Simulation summary

We ran DFT-PBEsol on B at the Σ5 (001) twist grain boundary in fcc Rh (one solute atom per 0.72 nm²) (remark: the same calculation in r2SCAN missed its lab check) and found that its lowest segregation energy, referenced to an interstitial site in bulk Rh (negative values favour segregation) is -1.10 eV.
When B at the coincidence interface of Rh(111) with N-terminated TiN(111) (one solute atom per 1.00 nm², matched at 16:13 surface cells, rotated by 13.9°, TiN strained by -0.4% and -0.4%) is calculated with DFT-PBEsol (remark: not checked against measurements; an idealized interface, with no sites tried inside the TiN), the lowest segregation energy, referenced to an interstitial site in bulk Rh (negative values favour segregation) is -0.24 eV.